{"formula": "cubic Al₃InSb₄ (aluminum indium antimonide)", "sg": "P-43m, No. 215", "xc": "PBE", "extraordinary minus ordinary refractive index": 0.000}
{"formula": "Ti4NiPt3Si4", "sg": "P-43m", "xc": "PBE", "extraordinary minus ordinary refractive index": 0.000}
{"formula": "cubic Al₄AsSb₃", "sg": "P-43m, No. 215", "xc": "PBE+D3(BJ)", "extraordinary minus ordinary refractive index": 0.000}